Computed values

At the hybrid DFT (HSE06) level, CdGeN2 (space group I-4m2) shows an E_f of 0.90 eV atom⁻¹.

At the MACE-MPA-0 (machine-learned potential) level, Sn3Si5 (space group Cm) shows an E_f of 0.12 eV atom⁻¹.

At the MACE-MPA-0 (machine-learned potential) level, Zr2PdZn3In2 (space group P-4m2) shows an E_f of -0.25 eV atom⁻¹.

According to RPA@r²SCAN, Ba2Al2Se5 (space group P-3m1) has an E_f of -1.50 eV atom⁻¹.

According to DFT (PBEsol), RbPBr6 (space group C2/m) has an E_f of -0.76 eV atom⁻¹.

According to DFT (r2SCAN), WReS3Se (space group P3m1) (remark: doubtful: it includes the strain energy of another functional's geometry) has an E_f of -0.58 eV atom⁻¹.

At the DFT (PBEsol) level, Cd2C3 (space group C2/m) shows an E_f of 0.90 eV atom⁻¹.

According to DFT (PBEsol), Heusler TiPd2In has an E_f of -0.60 eV atom⁻¹.

According to SevenNet-0 (machine-learned potential), InSn (space group P4/mmm) has an E_f of -0.01 eV atom⁻¹.

At the GAM level, Ta2Nb2As5P3 (space group P1) shows an E_f of -0.19 eV atom⁻¹.

According to r²SCAN+rVV10, Cu2TeI6 (space group R-3) has an E_f of -0.41 eV atom⁻¹.

According to DFT (r2SCAN), AgPtCu4 (space group F-43m) has an E_f of 0.00 eV atom⁻¹.

According to DFT (PBEsol), BaPd2Sn2 (space group C2/m) has an E_f of -0.74 eV atom⁻¹.

At the SevenNet-l3i5+D3(BJ) (machine-learned potential) level, ScSeF (space group C2/m) shows an E_f of -2.59 eV atom⁻¹.

At the SG4 level, Sr3TaN3 (space group Cmcm) (remark: doubtful: it includes the strain energy of another functional's geometry) shows an E_f of -0.89 eV atom⁻¹.

At the MS1 level, ZrPtSSe3 (space group P3m1) (remark: doubtful: it includes the strain energy of another functional's geometry) shows an E_f of -0.96 eV atom⁻¹.